Calculated properties

Calculations on a surface Al atom (bonded to 3 O, and to P of the adsorbate; 0.3 Å above the adsorbate-free surface's top heavy atom) beside intact adsorbed PH3 on bare α-Al2O3(0001) (coverage 0.73 per nm²) with HSE06 ΔSCF on r2SCAN+rVV10 geometries (remark: its lab check passed, but had no case like this; its calibration, in a metal, may not carry over) yield an Al 2p3/2 BE (vs. E_vac of the adsorbate-free surface, one-point calibration to experiment) of 78.39 eV.